Simulation summary

1. SrCaNCl (R3m): DFT (LDA) (remark: doubtful: it includes the strain energy of another functional's geometry) energy relative to the P63mc phase -4.95 meV atom⁻¹
2. BaPdO3 (C2/m): DFT-r2SCAN energy relative to the P63mc phase 0.44 meV atom⁻¹
3. Sc2N (R-3m): DFT-HSE06 (remark: doubtful: it includes the strain energy of another functional's geometry) energy relative to the P63mc phase 7.12 meV atom⁻¹
4. TiTaAlC (P-3m1): DFT (LDA) (remark: doubtful: it includes the strain energy of another functional's geometry) energy relative to the P63mc phase 34.22 meV atom⁻¹
5. SiC (P42/mnm): SevenNet-l3i5 (machine-learned potential) energy relative to the P63mc phase 44.44 meV atom⁻¹
6. BaO (P63/mmc): DFT (LDA) energy relative to the P63mc phase -46.20 meV atom⁻¹
7. ZrCuSn (P63/mmc): DFT (LDA) (remark: doubtful: it includes the strain energy of another functional's geometry) energy relative to the P63mc phase 12.99 meV atom⁻¹